First-principles data

| Crystal | Symmetry | Case | Functional | Remark | Highest Γ-point phonon frequency [cm-1] |
|---|---|---|---|---|---|
| YSc2N3 (yttrium scandium nitride) | C2/m, #12 | under biaxial strain of +0.5% in the (001) plane | DFT-PBE | without LO-TO splitting | 594 |
| In2GaP3 (indium gallium phosphide) | Cm, #8 | - | DFT-PBE | without LO-TO splitting | 340 |
| rock-salt HfC | - | - | PET-OMat-S (machine-learned potential) | without LO-TO splitting | 368 |
| cubic perovskite RbZnF3 | Pm-3m, #221 | +2% (110) biaxial strain, out-of-plane dimension fixed | DFT-PBEsol | without LO-TO splitting | 346 |
| ScAg2 intermetallic | P6/mmm, #191 | at p = 3 GPa | SevenNet-0 (machine-learned potential) | without LO-TO splitting | 177 |
| anti-NiAs-type NbN | - | +0.8% uniaxial strain parallel to [0001] | PET-MAD-S 1.6 (machine-learned potential) | without LO-TO splitting | 645 |
| Ta3W3C5 (tantalum tungsten carbide) | Cm, #8 | - | MACE-MPA-0 (machine-learned potential) | without LO-TO splitting | 643 |
| Zn3In2GeO8 | Cm, #8 | - | SevenNet-0 (machine-learned potential) | without LO-TO splitting | 711 |